Task: estimate the GGA-PBEsol result for the (0 1 0) surface of AlLa$_2$Si (Pmc2$_1$) (film thickness 18.2 Å).
Answer: WF 3.41 eV

Task: estimate the r2SCAN+rVV10 result for the (11$\bar{2}$0) surface of CuSrBaGe (R3m) (film thickness 4.3 Å).
Answer: electronic DOS in a window of about ±0.2 eV centered on the Fermi energy 0.601 states/eV per atom